With r2SCAN meta-GGA, we obtain for monoclinic Mg₁₆Sr₃₁Sb₃₂ in Cm a modulus of elasticity in shear of 18 GPa and a Young's modulus (Y) of 46 GPa.
With r2SCAN meta-GGA, we obtain for the cubic Rh₆Pb₄O₁₉(111) surface in I23 an E_surf of 1.01 J m-2.
Calculations on monoclinic Pt₂Pd₅Fe₂ in C2/m with r2SCAN meta-GGA yield a min(E_non-FM) − E_FM of 52 meV per magnetic atom.
Calculations on the cubic GaPt₂(210) surface in Fm-3m with r2SCAN meta-GGA yield a workfunction of 4.98 eV.
Calculations on tetragonal Ru₈Ca₄SrBaSi₈ in P4/mmm with r2SCAN meta-GGA yield a B_0 of 77 GPa.
With GW (G0W0 from r2SCAN), we obtain for orthorhombic carborundum (SiC) in Pbam a theoretical bandgap energy of 3.59 eV. In the lab, SiC (hexagonal, P63mc) shows a band gap of 3.0 eV (293 K).
Calculations on BaCeO3 in Pnma with r2SCAN+U yield a B_0 of 120 GPa.
With r2SCAN meta-GGA, we obtain for tetragonal Cd₂Cu₄MnTi₆ in I4/mmm a calculated density of 6.93 g/cm^3 and an electronic DOS g(E_F) of 0.52 per eV per atom.
With r2SCAN (on a learned potential's structures, which DFT didn't relax again where its forces were small, with any size correction from that potential's own relaxations), we obtain for scheelite-type ScVO4 in I41/a (ion: Cu, by: interstitial, directions: 1) an interstitial Cu migration barrier along the lowest-energy path of 1.34 eV.
With rev-vdW-DF2, we obtain for rhombohedral aluminium monosulfide (AlS) in R3m a volume per atom of 21.8 Å³ per atom.
With r2SCAN meta-GGA, we obtain for the (001) surface of ZnCl2 in P42/nmc an ionization potential of 8.07 eV.
With r2SCAN meta-GGA, we obtain for hexagonal PtMo₃Ta₄C₆ in P-6m2 a volume per atom of 11.7 Å³ per atom.
With r2SCAN meta-GGA, we obtain for BaRuIrAs2 in I-4m2 a modulus of elasticity in shear of 46 GPa and a Young's modulus (Y) of 118 GPa.
With r2SCAN meta-GGA, we obtain for the (001) surface of Tl2ThTe3 in C2/m an E_surf of 0.18 J m-2.
Calculations on orthorhombic AcCsSiO₄ in Pnma with r2SCAN meta-GGA yield a volume per atom of 16.4 Å³ per atom.
With r2SCAN+U, we obtain for TiV2O4(OH)2 in P21/c a formation energy from the elements of -2.33 eV atom⁻¹.